DFT results

| crystal | symmetry | case | method | mean density of states in a window of roughly ±0.2 eV centred on EF [states/eV per atom] | spin polarization ratio near the Fermi energy [%] | highest spin moment of any atom [μ_B] |
|---|---|---|---|---|---|---|
| Fe₆NiPt₅ (001) surface | Immm | film thickness 16.9 Å | DFT (r2SCAN) | 0.692 | -59.14 | 3.396 |